DFT results

r2SCAN run on interstitial H in amorphous In-Sn-Zn oxide (In:Sn:Zn = 3:1:2), mean over O sites bonded to 1 In + 1 Sn + 2 Zn (remark: a learned potential made the glass; not checked against measurements) finished: energy relative to the average O site (charge +1) = 0.03 eV
r2SCAN run on H at an interstitial site in amorphous In-Ga-Mg oxide (In:Ga:Mg = 1:1:1 at. ratio), mean over O sites bonded to 2 In + 2 Mg (remark: a learned potential made the glass; not checked against measurements) finished: energy relative to the average O site (charge +1) = -0.15 eV
r2SCAN run on H at an interstitial site in amorphous In-Al-Zn oxide (In:Al:Zn = 3:1:2 at. ratio), mean over O sites bonded to 2 In + 1 Al + 1 Zn (remark: a learned potential made the glass; not checked against measurements) finished: energy relative to the average O site (charge +1) = 0.26 eV